Calculated properties

α-cristobalite SiO2(101) with 4.9 single silanols per nm², band of the symmetric Si-N stretch of N bonded to two C and Si (mixed with the Si-C stretch of CH3 bonded to Si; symmetric N-C stretch of CH3 bonded to N; one mode per cell) at the reacting site after the step O-H* + SiMe2(NMe2)2 → O-SiMe(NMe2)2* + CH4, 1.6 nm² cell
functional: r²SCAN+rVV10
remark: such values missed their lab check in r2SCAN+rVV10; the product may have lower forms; less sure, as it couples to atoms that were held
harmonic frequency: 577 cm⁻¹
harmonic vibrational frequency upon H-to-D isotopic substitution: 521 cm⁻¹